DFT results

Crystal  Space group  Functional  Remark  Highest zone-center phonon [cm⁻¹]
AuSbTe2  No. 38  PET-MAD-S 1.6 (machine-learned potential)  without LO-TO splitting  133